Calculated properties

CH₂N* → HCN* + H* on Al/Rh-terminated RhAl(110) by optB88-vdW//rev-vdW-DF2 (remark: the same calculation in rev-vdW-DF2 missed its lab check) => reaction barrier measured from the adsorbed reactant 1.16 eV
the reaction CH3Br* → CH3* + Br* on Si-terminated TaSi2(10-12) by r2SCAN+rVV10//rev-vdW-DF2 (remark: the same calculation in rev-vdW-DF2 missed its lab check) => reaction barrier measured from the adsorbed reactant 0.95 eV, energy of the activated complex relative to the reactant in the gas phase 0.47 eV
loss of one H atom from adsorbed SiH₂Cl₂ to the surface, forming SiHCl₂* and H*, on Si-terminated WSi₂(112) in the tetragonal phase by r2SCAN+rVV10//rev-vdW-DF2 (remark: the same calculation in rev-vdW-DF2 missed its lab check) => reaction barrier measured from the adsorbed reactant 0.30 eV, energy of the activated complex relative to the reactant in the gas phase -0.09 eV
the reaction MoO(HCl)NCl3* → MoONCl3* + HCl* on Mo/N-terminated β-Mo2N(001) by rev-vdW-DF2 (remark: this method missed its lab check; only an estimate, as no saddle converged) => reaction barrier measured from the adsorbed reactant 0.22 eV
dissociation of adsorbed CHNH into adsorbed CNH and adsorbed H on the Ru/Si-terminated (110) surface of CsCl-type RuSi by rev-vdW-DF2 (remark: this method missed its lab check) => reaction barrier measured from the adsorbed reactant 0.84 eV
the reaction CH3NH* → CH3* + NH* on Ir(111) by optB88-vdW//rev-vdW-DF2 (remark: the same calculation in rev-vdW-DF2 missed its lab check) => reaction barrier measured from the adsorbed reactant 1.72 eV
dissociation of adsorbed cyclo[CH(SiI₃)CHCHCHCH] into adsorbed Cp and SiI₃ on the Si-terminated (112) surface of tetragonal MoSi₂ by RPBE//rev-vdW-DF2 => reaction barrier measured from the adsorbed reactant 1.09 eV, energy of the activated complex relative to the reactant in the gas phase 0.54 eV
CH₃CH(CH₃)CH₂C(CH₃)CH₃* → CH₃CH(CH₃)CHC(CH₃)CH₃* + H* on Ru(0001) by rev-vdW-DF2 (remark: this method missed its lab check) => reaction barrier measured from the adsorbed reactant 0.29 eV
dissociation of SiH₂Cl₂* into SiHCl₂* and H* on the Si-terminated TiSi(210) surface (lattice parameters b < c < a) by RPBE//rev-vdW-DF2 (remark: it probably has a faster way to split) => reaction barrier measured from the adsorbed reactant 0.02 eV, energy of the activated complex relative to the reactant in the gas phase -0.35 eV
reaction iPr-amd* → CH3CH(CH3)NC(CH2)NCH(CH3)CH3* + H* on Si-terminated NiSi2(111), iPr-amd: N,N'-diisopropylacetamidinate by RPBE//rev-vdW-DF2 => reaction barrier measured from the adsorbed reactant 1.02 eV
scission of a ring bond in cyclo[CCHCH(O)CHCH]*, yielding CHCH(O)CHCHC*, on W(110) by optB88-vdW//rev-vdW-DF2 (remark: the same calculation in rev-vdW-DF2 missed its lab check) => reaction barrier measured from the adsorbed reactant 0.42 eV
the reaction cyclo[CCCH2CHCHCHCH2CH]* → cyclo[CCCH2CHCHCCH2CH]* + H* on Rh(111) by optB88-vdW//rev-vdW-DF2 (remark: the same calculation in rev-vdW-DF2 missed its lab check) => reaction barrier measured from the adsorbed reactant 0.73 eV
the reaction Ir(CH3C(O)CHC(CH2)O)(acac)* → Ir(acac)* + CH3C(O)CHC(CH2)O* on Al/Ir-terminated IrAl(110), acac: acetylacetonate by RPBE//rev-vdW-DF2 (remark: the barrier may be far too high, as the path may not begin at the reactant's lowest pose; DFT didn't follow the whole path) => reaction barrier measured from the adsorbed reactant 1.67 eV
CH₃C(O)₂CHC(CH₃)O* dissociation to acac* and O* on Mo(111), acac: acetylacetonate by r2SCAN+rVV10//rev-vdW-DF2 (remark: the same calculation in rev-vdW-DF2 missed its lab check) => reaction barrier measured from the adsorbed reactant 0.41 eV
the reaction CCHCHCHCO* → CCHCHCHC* + O* on Ni(111) by RPBE//rev-vdW-DF2 => reaction barrier measured from the adsorbed reactant 0.69 eV
scission of BBB* into B2* and B* on Si-terminated MnP-type RhSi(011) (cell axes ordered b < a < c) by optB88-vdW//rev-vdW-DF2 (remark: the same calculation in rev-vdW-DF2 missed its lab check) => reaction barrier measured from the adsorbed reactant 0.90 eV